According to r2SCAN+rVV10, the reaction Ti-O + HBr → Ti-Br + H-O of one molecule with one Ti-O bond in amorphous TiO2 (at one 1.77 Å bond picked as typical, with the attacked Ti bonded to 6 O, and the leaving O to 2 Ti at an angle of 155° to the bond) (remark: this method missed its lab check on reaction energies; a learned potential made the glass; other bonds change too; the search is unsure in glasses with a metal; the molecule splits at another bond first; the attacked bond doesn't fully break) has a reaction energy relative to the gas-phase molecule and the pristine glass (negative = exothermic) of 1.75 eV. At the LDA level, zinc blende AlN with In on 16.7% of the cation sites and Gd on 16.7% of the cation sites (stress-free, one quasi-random Al32In8Gd8N48 cell) (remark: not checked against measurements) shows an a-axis length of 4.583 Å.